Simulation summary

gas-phase dissociative electron attachment e⁻ + SnCl4(NMe3) → SnCl3(NMe3) + Cl⁻ | PBE0-D3(BJ)//ωB97X-D3(BJ) (remark: not checked against measurements) | Eth (thermochemical, 0 K) -0.26 eV
gas-phase dissociative electron attachment e⁻ + B(vinyl)2 → B(vinyl)⁻ + C2H3 | r²SCAN-D4//ωB97X-D3(BJ) (remark: not checked against measurements) | Eth (thermochemical, 0 K) 3.53 eV
loss of Br⁻ from NFBr on gas-phase electron attachment to leave neutral NF | ωB97M-V//ωB97X-D3(BJ) (remark: not checked against measurements) | Eth (thermochemical, 0 K) -1.82 eV
gas-phase electron–RhCl(CO) collision process yielding the Rh(CO)⁺ fragment ion, a neutral Cl atom and 2 free electrons | PBE0-D3(BJ)//ωB97X-D3(BJ) (remark: not checked against measurements; a ground state's spin is unsure) | Eth (thermochemical, 0 K) 11.20 eV
formation of the VO(OH)2⁺/OH⁻ ion pair in electron collisions with free VO(OH)3 molecules | PBE0-D3(BJ)//ωB97X-D3(BJ) (remark: not checked against measurements) | Eth (thermochemical, 0 K) 11.20 eV
the gas-phase dissociative ionization e⁻ + WFCl → WF⁺ + Cl + 2 e⁻ | B2GP-PLYP-D3(BJ)//ωB97X-D3(BJ) (remark: not checked against measurements; a ground state's spin is unsure) | Eth (thermochemical, 0 K) 12.93 eV
gas-phase ion-pair formation e⁻ + Rh(iPr-amd) → Rh⁻ + iPr-amd⁺ (rearranged) + e⁻, iPr-amd: N,N'-diisopropylacetamidinato | PBE0-D3(BJ)//ωB97X-D3(BJ) (remark: not checked against measurements; a ground state's spin is unsure; an atom's spin-orbit lowering may be too small) | Eth (thermochemical, 0 K) 7.56 eV
polar dissociation of an isolated RuOCl2 molecule to RuOCl⁺ and Cl⁻ by electron impact | PBE0-D3(BJ)//ωB97X-D3(BJ) (remark: not checked against measurements; a ground state's spin is unsure) | Eth (thermochemical, 0 K) 9.16 eV
gas-phase dissociative ionization e⁻ + AlMe2(NH2) → AlMe(NH2) + CH3⁺ + 2 e⁻ | CCSD(T)//ωB97X-D3(BJ) (remark: not checked against measurements) | Eth (thermochemical, 0 K) 13.38 eV
gas-phase dissociative ionization e⁻ + Te(iPr) → Te + iPr⁺ + 2 e⁻ | PBE0-D3(BJ)//ωB97X-D3(BJ) (remark: not checked against measurements; a structure keeps a stray imaginary mode) | Eth (thermochemical, 0 K) 9.43 eV
gas-phase dissociative ionization e⁻ + RuEt(CO) → Ru(CO)⁺ + C2H5 + 2 e⁻ | B2GP-PLYP-D3(BJ)//ωB97X-D3(BJ) (remark: not checked against measurements) | Eth (thermochemical, 0 K) 10.19 eV
gas-phase ion-pair formation e⁻ + Sr(allyl)2 → Sr(allyl)⁺ + allyl⁻ + e⁻ | ωB97M-V//ωB97X-D3(BJ) (remark: not checked against measurements) | Eth (thermochemical, 0 K) 6.88 eV